Computed values

optB88-vdW//r2SCAN+rVV10 gives the reaction C4H9S* + H2 → Et2S + H* at a full inhibitor layer of diethyl sulfide (bound by Et2S → C4H9S* + ½ H2; 2.7 per nm²) on Cu(111) (clean surface) (A = 1.48 nm² per cell) (remark: r2SCAN+rVV10 missed its lab check on layers' densities and losses; other bonds change too) a net reaction energy with reactants and products at infinite separation of 0.03 eV and a desorption energy of the gaseous by-product of 0.90 eV.
transition-state theory on optB88-vdW//r2SCAN+rVV10 gives bis(ethylbenzene)molybdenum adsorbed on amorphous Al2O3 with 7.2 F per nm² (2.22 nm² cell, gas at 10 Pa) (remark: not checked against measurements; a structure isn't fully relaxed; one patch of a glass that a learned potential made; the slab has a lower form) a log10 of the equilibrium fractional coverage by the intact molecule at 250 °C, ignoring reactions of -1.7.
transition-state theory on optB88-vdW//r2SCAN+rVV10 gives TiBr4 adsorbed on a full inhibitor layer of aniline (bound by aniline → C6H6N* + ½ H2; 1.9 per nm²), less one molecule per cell, on Ru(0001) (clean surface) (lateral cell area 1.57 nm², under 10 Pa of gas) (remark: not checked against measurements; a better pose may have been missed; with estimated vibrations) a log10 of the equilibrium fractional coverage by the intact molecule at 400 °C, ignoring reactions of -4.7.
optB88-vdW//r2SCAN+rVV10 predicts that the reaction O-H* + CoCp(CO)2 → O-Co(CO)2* + CpH (CoCp(CO)2 = dicarbonyl(cyclopentadienyl)cobalt) at a full inhibitor layer of acetic acid (bound by AcOH + OH* → C2H3O2* + H2O; 3.4 per nm²) on amorphous SiO2 with 4.1 OH per nm² (1.45 nm² cell) (remark: not checked against measurements; one patch of a glass that a learned potential made; the slab has a lower form) has a reaction energy from the separated reactants to the adsorbed products of 1.10 eV and a net reaction energy with reactants and products at infinite separation of 1.21 eV.
transition-state theory on ωB97M-V//r2SCAN+rVV10 predicts that the reaction Ru(dmbd)(CO)3 → Ru(dmbd)(CO)2* + CO (Ru(dmbd)(CO)3 = tricarbonyl(2,3-dimethylbutadiene)ruthenium) on hydroxylated monoclinic HfO2(-111), with 2.3 terminal OH and 2.3 bridging OH per nm² (1.31 nm² cell, gas at 10 Pa) (remark: r2SCAN+rVV10 missed its lab check on sticking probabilities; with estimated vibrations) has an activation energy of the reaction from the adsorbed state, from the local Arrhenius slope at 250 °C of 1.42 eV, a log10[k(250 °C)/s⁻¹] for the adsorbed precursor state reacting of -0.1, a log10 kr (reverse reaction, kr in s⁻¹) at 250 °C of 3.8 and a log10 of the reaction probability per surface collision at 250 °C of -9.4.
transition-state theory on r2SCAN+rVV10 predicts that the reaction Mn(EtCp)2 → Mn(EtCp)* + EtCp* (Mn(EtCp)2 = bis(ethylcyclopentadienyl)manganese) on bare TiN(100) (1.16 nm² cell, gas at 10 Pa) (remark: this method missed its lab check on sticking probabilities; a higher saddle may lie on the way; a lower path may exist; a structure isn't fully relaxed; crowded by its periodic images; the adsorbed molecule has a nearly broken bond) has an activation energy of the reaction from the adsorbed state, from the local Arrhenius slope at 250 °C of 0.03 eV, a log10 of the prefactor of the reaction from the adsorbed state in s⁻¹ at 250 °C of 12.3 and a log10[k(250 °C)/s⁻¹] for the adsorbed precursor state reacting of 11.9.
HSE06-D3(BJ)//r2SCAN+rVV10 predicts that the reaction N-H* + Ru(C6H6)(chd) → N-Ru(chd)(C6H6·H)* (Ru(C6H6)(chd) = (benzene)(1,3-cyclohexadiene)ruthenium) on β-Si3N4(0001) with 6.0 × 10¹⁴ cm⁻² OH and 6.0 × 10¹⁴ cm⁻² NH (A = 1.50 nm² per cell) (remark: not checked against measurements; other bonds change too; the path runs on past a lower product; the slab has a lower form) has a reaction energy from the separated reactants to the adsorbed products of 2.32 eV.
r2SCAN+rVV10 gives the reaction Cl* + PH2(tBu) → PH(tBu)* + HCl (PH2(tBu) = (tert-butyl)phosphine) on 2×1 reconstruction of the Si0.5Ge0.5 (100) surface terminated with one chlorine per dimerized atom (A = 1.22 nm² per cell) (remark: one random arrangement of the alloy) a dTS(H–Cl) of the bond formed in the reaction of 1.30 Å, a dTS(P–Ge) of the bond formed in the reaction of 2.33 Å, a H–P separation at the saddle point for the bond that breaks of 2.57 Å, a Cl–Ge separation at the saddle point for the bond that breaks of 3.69 Å, a lower bound on the magnitude of the imaginary vibrational frequency at the transition state of 266 cm^-1 and a ΔZPE‡ relative to the separated reactants of 0.00 eV.